DFT results

1. bixbyite In2O3 in Ia-3, N on O's site next to Si on In's site, charge +3, spin 1/2, on the In site with 6 O at a mean 2.19 Å, about C1 symmetry, nucleus: N with 1 O at 1.36 Å and 1 Si at 1.79 Å, part of the defect and with the most spin: HSE06 net p spin on the atom (in its PAW sphere) 0.479 electrons
2. monoclinic HfO2, W interstitial (W_{i}), charge -3, spin 1/2, about C1 symmetry, nucleus: O with 3 Hf at 2.05 to 2.09 Å, 3.0 Å from the atom with the most spin: HSE06 (remark: this charge is never the stable one) net p spin on the atom (in its PAW sphere) 0.038 electrons